Simulation summary

With HSE06, on the structure from r²SCAN+rVV10, we obtain for triclinic CaGe₂O₅ an electronic permittivity in HSE06 of 3.40.

Calculations on Ni₄SrO₈ [R3̄m] with HSE06, on the structure from r²SCAN+U yield an electronic permittivity in HSE06 of 5.83.

With HSE06, on the structure from r²SCAN, we obtain for La3ScO6 [R-3] an electronic permittivity in HSE06 of 3.82.

Calculations on BiErO₃ [R3c] with HSE06, on the structure from r²SCANh yield an electronic permittivity in HSE06 of 4.52.